First-principles data

At the r2SCAN level, tetragonal ZrOS (+1.5% biaxial strain in the (001) plane) shows a me* of 0.45 m0.